Q: What does r2SCAN with spin–orbit coupling give for C16H13NO7Zn [P-1]?
A: The valence-band spin splitting is 0.00 meV, the coefficient α of the SOC-induced valence-band spin splitting is 0.00 eV Å, the SOC-induced conduction-band spin splitting is 0.00 meV and the conduction-band spin-splitting constant α is 0.00 eV Å.